## α-cristobalite SiO2(101) with 4.9 single silanols per nm², reaction O-H* + SiMe3(NMe2) → O-SiMe3* + HNMe2 (SiMe3(NMe2) = (dimethylamino)trimethylsilane), 1.63 nm² cell
r²SCAN+rVV10 results
remark: this method missed its lab check on barriers
activation barrier relative to the adsorbed state: 0.56 eV
transition-state energy referenced to the reactants at infinite separation: -0.46 eV

## H-terminated Si(111) (one H per surface Si atom), etch step (*Si)GeBr3 + HF(g) + H2O(g) → *SiH + GeBr3F(g) + H2O(g) (HF breaking the last Ge-Si back bond, with H2O as the proton's relay), supercell cross-section 1.15 nm²
HSE06-D3(BJ)//r²SCAN+rVV10 with a ωB97M-V cluster correction results
remark: r2SCAN+rVV10 missed its lab check on barriers
Ea (from the adsorbed state): 3.13 eV
ΔE‡ measured from the separated reactants: 2.39 eV
backward barrier from the surface-bound products: 2.55 eV

## clean p(2×2)-reconstructed Si0.5Ge0.5(100) surface with asymmetric dimers, reaction SiHCl3 → SiHCl2* + Cl*, simulation cell cross-section 1.22 nm²
optB88-vdW//r²SCAN+rVV10 results
remark: r2SCAN+rVV10 missed its lab check on barriers; a lower path may exist; one random arrangement of the alloy
activation barrier relative to the adsorbed state: 0.40 eV
transition-state energy referenced to the reactants at infinite separation: -0.11 eV

## amorphous Si3N4 surface with 4.3 NH2 nm⁻² and 4.3 NH nm⁻², reaction N-H* + MoCl5 → N-MoCl4* + HCl at a full inhibitor layer of 2,2,6,6-tetramethyl-3,5-heptanedione (enol) (bound by Hthd + NH2* → C11H19O2* + NH3; 1.7 per nm²), simulation cell cross-section 1.16 nm²
r²SCAN+rVV10 results
remark: not checked against measurements; a higher saddle may lie on the way; from a constrained structure, not a true saddle; its edge-sharing tetrahedra may be unusually reactive; its electronic state is in doubt; one patch of a glass that a learned potential made; the slab has a lower form
activation barrier relative to the adsorbed state: 1.70 eV

## HfO2(-111) (monoclinic phase, bare surface), etch step *HfCl + HCl(g) → *HfCl-Cl + H (on 1 O) (HCl splitting its H-Cl bond; once the site has reacted with 1 HCl), 1.31 nm^2 surface supercell
RPBE//r²SCAN+rVV10 results
remark: not checked against measurements; a higher saddle may lie on the way; a lower path may exist; the saddle covers only a later part of the step
activation energy from the initial state: 0.72 eV
energy of the TS referenced to the separated reactants: 0.20 eV

## bare TiN(100) surface, reaction MoCl5 → MoCl4* + Cl* at a full inhibitor layer of thiophene (bound by thiophene → C4H3S* + ½ H2; 3.9 per nm²), less one molecule per cell,, simulation cell cross-section 1.78 nm²
r²SCAN+rVV10 results
remark: not checked against measurements
activation barrier relative to the adsorbed state: 0.26 eV

## amorphous Al2O3 with no terminating surface groups, reaction SiMe3(NMe2) → SiC4H12N* + CH3* (SiMe3(NMe2) = (dimethylamino)trimethylsilane), simulation cell cross-section 1.11 nm²
r²SCAN+rVV10 results
remark: this method missed its lab check on barriers; one patch of a glass that a learned potential made
activation barrier relative to the adsorbed state: 0.97 eV
transition-state energy referenced to the reactants at infinite separation: -0.98 eV